{"formula": "AlGa₂AsTeS₂", "sg": "Cm, no. 8", "xc": "DFT-PBEsol", "compression modulus [GPa]": 44}
{"formula": "ZrCdTlF₇", "sg": "Cmcm, no. 63", "case": "neutral V(Tl) center, 40-atom supercell", "xc": "DFT-r2SCAN", "mean radial displacement of the defect's first coordination shell (positive outward) [angstrom]": 0.183, "max. displacement of host atoms [angstrom]": 0.473}
{"formula": "Ga₄AgSr₂Ge₃", "sg": "C222, no. 21", "case": "As(Ge) center (4-fold site), on 1 of 9 sublattice sites", "xc": "SCAN", "remark": "doubtful: it includes the strain energy of another functional's geometry", "substitutional energy [eV]": -0.04}
{"formula": "AlGaFe₃(101̄1) surface", "sg": "R3̄m, no. 166", "case": "12.5-Å-thick slab", "xc": "DFT-PBEsol", "total magnetic moment per atom [Bohr magnetons per atom]": 1.06}
{"formula": "MgPtIn", "sg": "F-43m", "case": "(110) surface, 6.7 Å film", "xc": "DFT-PBEsol", "work function φ [eV]": 3.99}
{"formula": "Mn10Ge3Si3", "sg": "P-62m", "case": "neutral Mn vacancy (next to 3 Ge, 2 Mn and 3 Si), 32-atom cell", "xc": "DFT-PBEsol", "N(E) within ~0.4 eV of EF [states/eV per atom]": 0.929, "spin polarization near the Fermi level [%]": -0.21, "net spin magnetization integrated over the cell [Bohr magnetons]": 43.21, "maximum local spin moment [Bohr magnetons]": 2.789}
{"formula": "Pb₃Zr₅", "sg": "P6₃/mcm, no. 193", "xc": "DFT-PBEsol", "N(E) within ~0.4 eV of EF [states/eV per atom]": 0.712}
{"formula": "Sn₅ZnMg₂O₈", "sg": "Pmm2, no. 25", "case": "Li(Mg) center (site 2 of 2), on 1 of 4 sublattice sites", "xc": "rVV10", "substitutional energy [eV]": 1.25}
{"formula": "Na4Li4HfSnO8", "sg": "P-1", "xc": "vdW-DF-C09", "remark": "doubtful: it includes the strain energy of another functional's geometry", "E_mix (ref. Na₂Li₂HfO₄ and Na₂Li₂SnO₄, both C2/m) [meV atom⁻¹]": 10.14}
{"formula": "ZnTl₂F₄", "sg": "I4/mmm, no. 139", "xc": "HISS", "computed direct band gap [eV]": 5.328}
{"formula": "Zn₃Ca₂Ge", "sg": "Pmc2₁, no. 26", "xc": "DFT-r2SCAN", "N(E) within ~0.4 eV of EF [states/eV per atom]": 0.335}
{"formula": "NbWMo14", "sg": "P4/mmm", "xc": "DFT-HSE06", "N(E) within ~0.4 eV of EF [states/eV per atom]": 0.420}
{"formula": "PtCu5", "sg": "Cm", "case": "neutral Cu-on-Pt antisite, 36-atom cell", "xc": "DFT-PBEsol", "N(E) within ~0.4 eV of EF [states/eV per atom]": 0.370}
{"formula": "AlGa₄Sb₅(100) surface", "sg": "I4̄, no. 82", "case": "14.5-Å-thick slab", "xc": "DFT-PBEsol", "EA [eV]": 4.15}
{"formula": "Ba3Y4O9", "sg": "R3", "case": "K substituting for Y (site 2 of 4), 1 in 8", "xc": "DFT-PBEsol", "net spin magnetization integrated over the cell [Bohr magnetons]": 2, "maximum local spin moment [Bohr magnetons]": 0.512}
{"formula": "BaAg2SiSe2Te2", "sg": "Fmm2", "case": "(110) surface, 3.6 Å film", "xc": "DFT-r2SCAN", "EA [eV]": 3.39}
{"formula": "SnInMg₂Sr", "sg": "I4mm, no. 107", "xc": "DFT-HSE06", "N(E) within ~0.2 eV of EF [states/eV per atom]": 0.211}
{"formula": "HgCd₂MgSe₄", "sg": "I4̄2m, no. 121", "xc": "AM05", "computed widest DOS gap near the Fermi level EF [eV]": 0.668, "computed occupied-unoccupied gap [eV]": 0.668}
{"formula": "Sn₂GaIn", "sg": "P4/mmm, no. 123", "case": "Tl(In) center, on 1 of 8 sublattice sites", "xc": "DFT-r2SCAN", "remark": "doubtful: the cells may differ in a second way, such as a distortion that only some of them made, so their differences needn't come from the stated change", "substitutional energy [eV]": 0.58}
{"formula": "Nb₅Si₃", "sg": "Fmmm, no. 69", "case": "Bi(Nb) center (4-fold site), on 1 of 20 sublattice sites", "xc": "DFT-r2SCAN", "cell length a [angstrom]": 9.389, "cell length b [angstrom]": 9.391, "length of lattice vector c [angstrom]": 11.86, "avg. dopant–NN distance (4 neighbors) [angstrom]": 2.706, "relative variation of the volume per atom [%]": 1.524}
{"formula": "CaPtAs", "sg": "P-6m2", "case": "(11-20) surface, 4.2 Å film", "xc": "DFT-r2SCAN", "surface formation energy [J/m^2]": 0.98}
{"formula": "BiAu₄Pd₅", "sg": "P4/mmm, no. 123", "xc": "DFT-r2SCAN", "N(E) within ~0.2 eV of EF [states/eV per atom]": 0.391}
{"formula": "PaCl₄", "case": "(001)-oriented film, thickness of about 8 Å, with substitution of the outermost Cl by Br", "xc": "DFT-PBEsol", "maximum local spin moment [Bohr magnetons]": 1.007}
{"formula": "Na2ScAgF6", "sg": "R3", "case": "neutral Na vacancy (site 2 of 2), 30-atom cell", "xc": "DD-RSH-CAM", "computed occupied-unoccupied gap [eV]": 5.289, "net spin magnetization integrated over the cell [Bohr magnetons]": 1, "maximum local spin moment [Bohr magnetons]": 0.810}
{"formula": "ZnCa(112̄0) surface", "sg": "R3̄m, no. 166", "case": "10.9-Å-thick slab", "xc": "DFT-PBEsol", "work function φ [eV]": 3.31}
{"formula": "LiPd2", "sg": "Fd-3m", "case": "neutral Li vacancy, 24-atom cell", "xc": "DFT-PBEsol", "N(E) within ~0.4 eV of EF [states/eV per atom]": 0.523}
{"formula": "Ni₃Pd(112̄0) surface", "sg": "R3̄m, no. 166", "case": "3.9-Å-thick slab", "xc": "LDA+SOC", "remark": "doubtful: it includes the strain energy of another functional's geometry", "surface formation energy [J/m^2]": 2.49}
{"formula": "Mg5LaAg4", "sg": "P4/mmm", "case": "(101) surface, 9.7 Å film", "xc": "DFT (LDA)", "N(E) within ~0.2 eV of EF [states/eV per atom]": 0.519}
{"formula": "Ga₄As₃Sb", "sg": "Pmm2, no. 25", "case": "Ge(As) center (site 1 of 2), on 1 of 12 sublattice sites", "xc": "DFT-r2SCAN", "cell length a [angstrom]": 4.082, "cell length b [angstrom]": 8.192, "length of lattice vector c [angstrom]": 5.783, "avg. dopant–NN distance (4 neighbors) [angstrom]": 2.435, "relative variation of the volume per atom [%]": -0.039}
{"formula": "Zn₇S₄Se₃", "sg": "R3, no. 146", "case": "Cl(Se) center, on 1 of 6 sublattice sites", "xc": "DFT-r2SCAN", "cell length a [angstrom]": 10.37, "length of lattice vector c [angstrom]": 9.581, "avg. dopant–NN distance (4 neighbors) [angstrom]": 2.579, "relative variation of the volume per atom [%]": 1.864}
{"formula": "CoIr₂Mn(100) surface", "sg": "I4̄m2, no. 119", "case": "7.3-Å-thick slab", "xc": "DFT-r2SCAN", "remark": "doubtful", "work function φ [eV]": 4.77}
{"formula": "Au₆La", "sg": "C2/c, no. 15", "case": "neutral V(La) center, 28-atom supercell", "xc": "DFT-PBEsol", "N(E) within ~0.4 eV of EF [states/eV per atom]": 0.356}